DFT results

Within G0W0 with the Bethe-Salpeter equation (from r²SCAN), trigonal Cs2Ba2SrO4 (P-3m1) is found to have a lowest direct exciton energy (G0W0+BSE) of 2.93 eV and a calculated binding energy of the exciton associated with the optical gap of 0.32 eV.
monoclinic TiV2MoO10 (P21) was studied in G0W0 with the Bethe-Salpeter equation (from r²SCAN), where its lowest direct exciton energy (G0W0+BSE) equals 2.85 eV and its calculated binding energy of the exciton associated with the optical gap equals 0.51 eV.
monoclinic Li2Mg5In2O9 (Cm) was studied in G0W0 with the Bethe-Salpeter equation (from r²SCAN), where its lowest direct exciton energy (G0W0+BSE) equals 5.34 eV and its calculated binding energy of the exciton associated with the optical gap equals 0.39 eV.
Within G0W0 with the Bethe-Salpeter equation (from r²SCAN), monoclinic CsAlTe2 (C2/c) is found to have a lowest direct exciton energy (G0W0+BSE) of 3.17 eV and a calculated binding energy of the exciton associated with the optical gap of 0.70 eV.
Within G0W0 with the Bethe-Salpeter equation (from r²SCAN), smithsonite (ZnCO3) (R-3c) is found to have a lowest direct exciton energy (G0W0+BSE) of 6.13 eV and a calculated binding energy of the exciton associated with the optical gap of 1.76 eV.
orthorhombic CsYCdSe3 (Cmcm) was studied in G0W0 with the Wannier-Mott model (from r²SCAN), where its lowest direct exciton energy (G0W0+BSE) equals 3.62 eV.
Within G0W0 with the Bethe-Salpeter equation (from r²SCAN), orthorhombic Li2MgBr4 (Fmmm) is found to have a lowest direct exciton energy (G0W0+BSE) of 5.91 eV and a calculated binding energy of the exciton associated with the optical gap of 0.90 eV.
Rb2MgHfO2F4 (P4/mmm) was studied in G0W0 with the Bethe-Salpeter equation (from r²SCAN), where its lowest direct exciton energy (G0W0+BSE) equals 5.57 eV and its calculated binding energy of the exciton associated with the optical gap equals 1.31 eV.